Task: estimate the r2SCAN on r2SCAN+rVV10 geometries result for a surface Cl atom (bonded to 3 Hf; 1.0 Å below the surface's top heavy atom; one of 3 alike) of chlorinated monoclinic HfO2(-111), with 2.3 terminal Cl and 6.9 bridging Cl per nm².
Answer: ground-state partial charge on Cl from Bader analysis -0.65 e and final-state partial charge on Cl from Bader analysis, including the charge of the core hole 0.01 e

Q: What does r2SCAN on r2SCAN+rVV10 geometries give for a Cl atom (bonded to Nb; Cl-Nb 2.26 Å) of intact adsorbed NbCl5 on α-cristobalite SiO2(101) surface with 4.9 single silanol groups per nm² (coverage 0.61 per nm²)?
A: The ground-state partial charge on Cl from Bader analysis is -0.43 e, the final-state partial charge on Cl from Bader analysis, including the charge of the core hole is 0.13 e and the Bader electrons gained by the adsorbate upon core-hole creation (overestimates the charge transfer) is 0.11.

Task: estimate the r2SCAN on r2SCAN+rVV10 geometries result for a Cl atom (bonded to Si) of intact adsorbed SiH2Cl2 on Mo(110) (clean surface) (coverage 0.89 per nm²) (remark: at best metastable, as a reacted form is lower).
Answer: ground-state partial charge on Cl from Bader analysis -0.75 e, final-state partial charge on Cl from Bader analysis, including the charge of the core hole -0.06 e and Bader electrons gained by the adsorbate upon core-hole creation (overestimates the charge transfer) 0.64

Q: What does r2SCAN on r2SCAN+rVV10 geometries give for a Cl atom (in Cl2Si; bonded to Si; one of 2 alike) of reacted SiCl2 (turned into Cl2HOSi (with OH from the slab, on Al)) on amorphous Al2O3 with 7.2 OH per nm² (coverage 0.90 per nm²) (remark: one small patch, and a learned potential made the glass; the surface is metastable, as it has a lower form; other products may be lower)?
A: The ground-state partial charge on Cl from Bader analysis is -0.77 e, the final-state partial charge on Cl from Bader analysis, including the charge of the core hole is 0.01 e, the Bader electrons gained by the adsorbate upon core-hole creation (overestimates the charge transfer) is 0.17 and the initial-state Cl 2p3/2 CLS range over like atoms (max − min) is 0.24 eV.

Q: What does r2SCAN on r2SCAN+rVV10 geometries give for a Cl atom (bonded to Ir of the surface) of reacted SiMe3Cl (split into C3H9Si (on O) and Cl (on Ir)) on Ir(111)-(2×2) with 0.25 ML of O in fcc sites (coverage 0.98 per nm²) (remark: other products may be lower)?
A: The ground-state partial charge on Cl from Bader analysis is -0.43 e, the final-state partial charge on Cl from Bader analysis, including the charge of the core hole is 0.04 e and the Bader electrons gained by the adsorbate upon core-hole creation (overestimates the charge transfer) is 0.54.

Task: estimate the r2SCAN on r2SCAN+rVV10 geometries result for a Cl atom (bonded to Mo, and to Al of the surface; Cl-Mo 2.68 Å, Cl-surface Al 2.25 Å) of intact adsorbed MoOCl4 on NiAl(110) (clean surface) (coverage 1.08 per nm²) (remark: may be in another magnetic state; at best metastable, as a reacted form is lower).
Answer: ground-state partial charge on Cl from Bader analysis -0.75 e, final-state partial charge on Cl from Bader analysis, including the charge of the core hole -0.10 e and Bader electrons gained by the adsorbate upon core-hole creation (overestimates the charge transfer) 0.56

Task: estimate the r2SCAN on r2SCAN+rVV10 geometries result for a Cl atom (bonded to 3 Ru of the surface; one of 2 alike) of reacted WCl5 (split into Cl3W (on Ru) and 2 × Cl (on Ru)) on Ru(0001) (clean surface) (coverage 0.99 per nm²) (remark: other products may be lower).
Answer: ground-state partial charge on Cl from Bader analysis -0.44 e, final-state partial charge on Cl from Bader analysis, including the charge of the core hole -0.02 e, Bader electrons gained by the adsorbate upon core-hole creation (overestimates the charge transfer) 0.66 and initial-state Cl 2p3/2 CLS range over like atoms (max − min) 0.25 eV